Task: estimate the transition-state theory on HSE06-D3(BJ)//r2SCAN+rVV10 with a ωB97M-V cluster correction result for the etch step (*Ge)2(*GeI)GeI + HI(g) → (*Ge)(*GeI)GeI2 + *GeH (HI breaking the Ge-Ge back bond) on Ge(100)-2×1 with the dangling bond of every dimer atom saturated by one I (periodic slab with a lateral area of 1.28 nm²) (remark: r2SCAN+rVV10 missed its lab check on barriers; a higher saddle may lie on the way; a lower path may exist).
Answer: base-10 logarithm of the reaction rate in s⁻¹ per unoccupied site, starting from the gaseous reactant at 1 Torr and 25 °C -40.6, base-10 logarithm of the reaction rate in s⁻¹ per unoccupied site, starting from the gaseous reactant at 1 Torr and 250 °C -21.9, base-10 logarithm of the reaction rate in s⁻¹ per unoccupied site, starting from the gaseous reactant at 1 Torr and 600 °C -11.8, log10 of the rate constant in s⁻¹ for passage from the adsorbed state through the TS at 25 °C -35.8, log10 of the rate constant in s⁻¹ for passage from the adsorbed state through the TS at 250 °C -15.4 and log10 of the rate constant in s⁻¹ for passage from the adsorbed state through the TS at 600 °C -4.5

Task: estimate the r2SCAN+rVV10 result for the band of the Mo-N stretch of N bonded to Mo and three Ti (mixed with the symmetric Ti-N stretch of N bonded to Mo and three Ti; one mode per cell) at the reacting site after the step N-H* + MoO2Cl2 → N-MoO2Cl* + HCl on TiN(111) with a full layer of NH in place of the next N layer (lateral cell size 0.9 nm²) (remark: not checked against measurements; an idealized termination; the product may have lower forms).
Answer: out-of-plane IR intensity per cell 80 km/mol

Task: estimate the LAK on r2SCAN geometries result for an In atom (bonded to 5 O; to 6 O without the defect; 2.37 Å from the defect) at an O vacancy (charge +2; the missing O was bonded to 3 In and 1 Zn; nearest metals In at 2.2 Å, In at 2.4 Å, Zn at 2.7 Å, In at 2.7 Å and Zn at 2.9 Å) in amorphous In-Ga-Zn oxide (In:Ga:Zn = 3:1:1) (remark: such values missed their lab check, which had only other elements; a learned potential made the glass).
Answer: quadrupole coupling constant C_Q of ¹¹⁵In -120 MHz

Q: What does ωB97M-V//ωB97X-D3(BJ) give for gaseous Ni(Me-amd)2 (name: bis(N,N'-dimethylacetamidinato)nickel)?
A: The lowest-energy spin multiplicity is 1.

Q: What does r2SCAN+rVV10 give for an isolated Au adatom on Al(111) under 3% biaxial compressive strain?
A: The shortest interatomic distance to Al at the top of the lowest hopping barrier is 2.44 angstrom, the hTS of the easiest hop (zero at the clean surface's outermost atom) is 1.84 angstrom and the abs(ms) of the adatom from Hirshfeld partitioning, saddle point of the lowest-barrier hop is 0.00 μB.

Q: What does r2SCAN give for an O atom (bonded to 4 Ga; to 3 Ga without the defect; 3.40 Å from the defect) at an O vacancy holding one H (charge +1; as H on metal; the missing O was bonded to 3 Ga; nearest metals Ga at 1.8 Å, Ga at 2.0 Å, Ga at 2.1 Å, Ga at 3.1 Å and Ga at 3.6 Å) in indium gallium oxide (amorphous, 1 In per 5 Ga) (remark: such values missed their lab check; a learned potential made the glass)?
A: The nuclear quadrupole coupling constant C_Q of ¹⁷O is -2.20 MHz and the ηQ is 0.89.

Task: estimate the RPBE at r2SCAN's lattice result for the (Mg_Ga + F_i) complex in α-gallium mononitride (charge 0, Cs symmetry, local vibrational mode: the highest of 6, mainly a stretch of N-F).
Answer: wave number within the harmonic approximation 755 cm-1

Q: What does r2SCAN on HSE06 geometries give for the (C_O + Sc_Hf) complex in ordered Hf0.5Zr0.5O2 (Pc) (polar orthorhombic phase, Hf and Zr in alternate (001) planes, charge 0, spin 1/2, on the O site with 2 Hf and 1 Zr at a mean 2.11 Å, about C1 symmetry, nucleus: C with 1 O at 1.39 Å, 1 Hf at 2.23 Å, 1 Sc at 2.26 Å and 2 Zr at 2.36 to 2.60 Å, part of the defect and with the most spin) (remark: this charge is never the stable one; in a test radical the isotropic part was over 25% off the all-electron value)?
A: The A_iso(¹³C) is 90.7 MHz and the anisotropic ¹³C HFC A_aniso (A∥ = A_iso + 2A_aniso) is 60.6 MHz.

Task: estimate the r2SCAN+rVV10 result for a surface O atom (bonded to H and 2 Hf; donating an H bond to O; 0.2 Å below the adsorbate-free surface's top heavy atom) beside the adsorbed product of the step O-HfCl3* + H2O → O-HfCl2(OH)* + HCl (earlier: HfCl4 binds at O-H and loses Cl as HCl) on hydroxylated m-HfO2(001) at a bridging OH coverage of 7.6 nm⁻² (adsorbed at an areal density of 0.95/nm²) (remark: the product may have lower forms).
Answer: interatomic distance between bonded O and H atoms 0.99 angstrom, minimum O–Hf bond length 2.11 angstrom, max. O-Hf bond distance 2.16 angstrom and H···O distance of the donated hydrogen bond 1.74 angstrom

Task: estimate the ωB97M-V/SMD//B3LYP-D4 result for the fourth transition state in the aqueous cleavage of the W-N bond of WO2(OH)-NHWO2OH (a cluster model of the oxidised surface of a nitride of W) by HO2⁻ (keeping its O-O bond) (3 further explicit waters, etchant at 1 mol/L, a path on which the metal first binds the new group; at this point: W-N breaks).
Answer: Wiberg bond index of the W–N bond to the leaving group 0.06, charge of the central W in Knizia's intrinsic atomic orbital scheme 2.08 e and IAO-derived partial atomic charge on the N being displaced -0.97 e

Q: What does G0W0@ωB97X-D3(BJ)//ωB97X-D3(BJ) give for gaseous WOCl3 (name: trichlorooxotungsten) (remark: not checked against measurements)?
A: The vertical ionization energy from occupied level 13 (counted from the HOMO, degenerate levels as one) is 14.7 eV, the vertical ionization energy from occupied level 14 (counted from the HOMO, degenerate levels as one) is 14.8 eV, the vertical ionization energy from occupied level 15 (counted from the HOMO, degenerate levels as one) is 15.1 eV, the vertical ionization energy from occupied level 16 (counted from the HOMO, degenerate levels as one) is 25.2 eV, the vertical ionization energy from occupied level 17 (counted from the HOMO, degenerate levels as one) is 25.8 eV and the vertical ionization energy from occupied level 18 (counted from the HOMO, degenerate levels as one) is 29.2 eV.

Q: What does HSE06 give for O interstitial near the amorphous HfO2/amorphous InGaZn4O7 interface (on the a-InGaZn4O7 side, 4.0 Å from interface 2, bonds: 1 O at charge +2, 4 Zn at charge -2) (remark: one site in one model; the glass itself may hold the carrier; this method missed its lab check)?
A: The thermodynamic transition level ε(0/-2) relative to the valence band maximum of amorphous InGaZn4O7 is 1.80 eV, the (0/-2) charge transition level below the CBM of amorphous InGaZn4O7 is 0.67 eV, the thermodynamic transition level ε(0/-2) relative to the valence band maximum of amorphous HfO2 is 1.83 eV and the (0/-2) charge transition level below the CBM of amorphous HfO2 is 3.72 eV.